First-principles data

W3MoSe4Te4 [Pm], neutral V_Te (site 1 of 4), 24-atom cell, from the pure elements
functional: r2SCAN+rVV10
formation energy E_f: 2.88 eV

Ca4Te3Se [Pm-3m], neutral V_Ca (next to 6 Te), 32-atom cell, from the pure elements
functional: revPBE
remark: doubtful: it includes the strain energy of another functional's geometry
formation energy E_f: 5.03 eV

Ta3NbO10 [Amm2], neutral V_Ta (site 3 of 3), 28-atom cell, from the pure elements
functional: SevenNet-l3i5 (machine-learned potential)
formation energy E_f: 17.90 eV

TaAsBr, neutral Ta vacancy in a sheet, 36-atom cell, from the pure elements
functional: PBE
formation energy E_f: 0.92 eV